[LDA] ordered Ta0.75Nb0.25Ru (I4/mmm, tetragonal), uniaxial strain ∥ [110]: +1.6%: D(E) averaged from about 0.2 eV below to about 0.2 eV above EF = 0.874 states/eV per atom
[r2SCAN] Ti5Au7 (C2/m, monoclinic): density ρ = 13.28 g/cc, nearest-neighbor distance averaged over all atoms = 2.815 Å, a-axis length = 9.091 Å, lattice parameter b = 4.015 Å, cell length c = 11.69 Å, conventional unit cell angle β = 108.4 degrees
[PBEsol+DMFT] Ti3SbO2 (P-3m1): largest persistent d-electron local moment in the paramagnet = 0.309 μB, largest equal-time local magnetic moment of any d shell = 1.621 μB, effective mass enhancement = 1.377
[r²SCAN+D3(BJ)] LiH2I (P21/m, monoclinic), +1.5% (001) biaxial strain, out-of-plane dimension fixed: theoretical direct band gap = 5.319 eV
[PBEsol] Sr2PtZn3Ga4 (P-4m2, tetragonal): wavenumber of the lowest-lying optical phonon at the Brillouin zone centre (negative if imaginary) = 30.97 1/cm
[HSE06] CoI3 (C2/m): theoretical direct band gap = 1.710 eV
[rVV10] C12H36Br2P4Tc (I-42m, tetragonal), at 2 gigapascals: atomic volume = 8.6 Å3/atom
[PBEsol] Ba2Rh2Zn (R-3m, rhombohedral), +1.6% (10-10) biaxial strain, out-of-plane dimension fixed: strain energy per atom = 2.265 meV per atom, ⟨σ∥⟩ (tension positive) = 0.827 GPa